DFT results

the Si adatom on Si-terminated fluorite CoSi2(311) (most stable termination, unreconstructed) was studied in DFT (r2SCAN) (remark: not checked against measurements; the vibrations may not be converged with the k-points; this ideal face wouldn't be stable in equilibrium), where its Vineyard attempt frequency (across [0-11]) equals 110 THz.
the Al adatom on the Al/Cu-terminated (001) surface of C2/m CuAl (most stable ideal bulk termination, β = 125° cell setting) was studied in DFT (r2SCAN) (remark: not checked against measurements), where its Vineyard attempt frequency (along [0-10]) equals 3.8 THz and its magnitude of the saddle's imaginary frequency (along [0-10]) equals 2.3 THz.
Within DFT (r2SCAN), Ni(ads) on the CsCl-type NiAl(211) surface (Al/Ni termination) (bulk-truncated surface) (remark: not checked against measurements; its lowest form is Ni on Al's site plus Al adatom; uses lower magnetic states in which it wasn't relaxed) is found to have a Vineyard attempt frequency (along [01-1]) of 13 THz and a magnitude of the saddle's imaginary frequency (along [01-1]) of 0.8 THz.
Within DFT (r2SCAN), the rhodium adatom on a (101)-oriented, Rh/Si-terminated surface of MnP-structure RhSi (lowest-energy surface reconstruction found within the (1×1) cell) (remark: not checked against measurements; uses lower magnetic states in which it wasn't relaxed) is found to have a Vineyard attempt frequency (across [010]) of 12 THz and a magnitude of the saddle's imaginary frequency (across [010]) of 1.1 THz.
the Si vacancy on Si-terminated C40 TaSi2(10-10) (top atoms shifted to the lowest form found in the cut's own cell) was studied in DFT (r2SCAN) (remark: not checked against measurements; a lower form of the defect may exist; this form of the face wouldn't be stable in equilibrium), where its Vineyard attempt frequency (along [010]) equals 20 THz and its magnitude of the saddle's imaginary frequency (along [010]) equals 3.8 THz.
Within DFT (r2SCAN), the Al3Hf(101) surface Al vacancy (D022, Al-terminated) (most stable termination, unreconstructed) (remark: not checked against measurements) is found to have a Vineyard attempt frequency (along [010]) of 11 THz and a magnitude of the saddle's imaginary frequency (along [010]) of 2.4 THz.
the Pt adatom on Al-terminated fluorite PtAl2(111) (most stable termination, unreconstructed) was studied in DFT (r2SCAN) (remark: not checked against measurements; a lower form of the defect may exist), where its Vineyard attempt frequency equals 12 THz and its magnitude of the saddle's imaginary frequency equals 0.9 THz.
the Zr adatom on (001)-oriented C49 ZrSi2 with a mixed Si/Zr outermost layer (bulk-truncated surface) was studied in DFT (r2SCAN) (remark: not checked against measurements; its lowest form is Zr on Si's site plus Si adatom; a lower path may exist; uses lower magnetic states in which it wasn't relaxed; this ideal face wouldn't be stable in equilibrium), where its Vineyard attempt frequency (along [100]) equals 2.1 THz and its magnitude of the saddle's imaginary frequency (along [100]) equals 2.9 THz.